| crystal | theory | remark | rigid work of separation [J m-2] | equilibrium interlayer distance deq [Å] | WF of the contact [eV] | vacuum level shift on adding the 2D layer [eV] |
|---|---|---|---|---|---|---|
| In(001)/1L WSe2 contact | r2SCAN+rVV10 | - | 0.375 | 3.363 | 4.050 | 0.113 |
| monolayer arsenene on Ti2CCl2 | r2SCAN+rVV10 | - | 0.212 | 3.533 | 4.617 | 0.099 |
| Ti3C2Cl2/1L MoSi2N4 contact | r2SCAN+rVV10 | - | 0.292 | 3.261 | 4.744 | -0.014 |
| MoSi2(110)/1L PdSe2 contact | r2SCAN+rVV10 | the sheet didn't stay whole | 2.123 | 2.59 | 4.171 | 0.780 |